DFT results

hexagonal MgTe(11-20) on an orthorhombic antiperovskite Ba3GeO(010) substrate | r²SCAN+rVV10 with HSE06 band edges | band offset VBM(MgTe) − VBM(Ba3GeO): -2.80 eV | band offset CBM(MgTe) − CBM(Ba3GeO): -0.27 eV
junction between InxAl1−xP (x = 0.6875) and InxAl1−xAs (x = 0.375), (001) orientation, at the in-plane lattice constant of InP | HSE06 with spin–orbit coupling | band offset CBM(In0.375Al0.625As) − CBM(In0.6875Al0.3125P): -0.016 eV | band offset VBM(In0.6875Al0.3125P) − VBM(In0.375Al0.625As): -0.208 eV | calculated band gap E_g of In0.6875Al0.3125P: 1.835 eV | calculated band gap E_g of In0.375Al0.625As: 1.611 eV
ZrSe3/HfS2 van der Waals heterostructure | r²SCAN+rVV10 with HSE06 band edges | band offset CBM(ZrSe3) − CBM(HfS2): 0.264 eV
InGaAs2(110)/Gd3Si5 interface | DFT-r2SCAN | areal energy density of the interface: -0.17 J/m²
Fm-3m PbSe(111) on Cmc21 Ag5SbS4(010) | r²SCAN+rVV10 with HSE06 band edges | band offset VBM(PbSe) − VBM(Ag5SbS4): 1.50 eV
film of cubic ZrB12(110) on pyrochlore-type La2Zr2O7(110) | r²SCAN+rVV10 | minimum atom–atom distance between film and substrate: 1.37 Å | interface dipole potential: 1.21 eV
Fm-3m TaC(100) on P31c Si3N4(10-10) | r²SCAN+rVV10 (remark: this method failed a lab check: work of separation) | ideal work of separation (W_sep): 2.08 J/m²
interface between Ga0.8Ba0.2O1.4 and 4H-SiC | dielectric-dependent PBE0 (remark: a learned potential made the glass) | calculated dielectric film band gap (E_g): 5.282 eV
CuPd(110)/BN(110) (zinc blende structure) | r²SCAN+rVV10 | metal–substrate distance: 2.01 Å
P63/mmc Ta2AlC(0001) on Pnma SrSnO3(001) | r²SCAN+rVV10 | minimum atom–atom distance between film and substrate: 2.06 Å | interface dipole potential: 1.05 eV
orthorhombic GeS(100) contacted by orthorhombic VB(001) | r²SCAN+rVV10 with HSE06 band edges (remark: this method failed a lab check: a barrier's change between two metals on one substrate) | electron Schottky barrier: 0.34 eV | hole Schottky barrier: 1.35 eV
film of Mn5Si3-type Y5Si3(0001) on hexagonal MoS2(0001) | r²SCAN+rVV10 (remark: this method failed a lab check: work of separation) | ideal work of separation (W_sep): 1.24 J/m²
junction between SrZrO3 and BaxPb1−xTiO3 (x = 0.5), (001) orientation, at the in-plane lattice constant of YInO3 | a dielectric-dependent hybrid with spin–orbit coupling | band offset VBM(SrZrO3) − VBM(Ba0.5Pb0.5TiO3): -1.337 eV | calculated band gap E_g of SrZrO3: 5.872 eV | calculated band gap E_g of Ba0.5Pb0.5TiO3: 2.610 eV
Ta(110) on Nb2O5(111) (B-type pentoxide structure) | r²SCAN+rVV10 with HSE06 band edges | electron Schottky barrier: 0.31 eV
HfSiO4 with a MoPb overlayer | DFT-r2SCAN (remark: a learned potential made the glass) | Φ_m,vac (separated metal slab): 3.996 eV | W_sep (unrelaxed): 0.167 J/m²
NiP3 on β-Ga2O3(100) | r²SCAN with HSE06 band edges (remark: this method failed its lab check) | electron Schottky barrier: 1.24 eV | hole Schottky barrier: 2.94 eV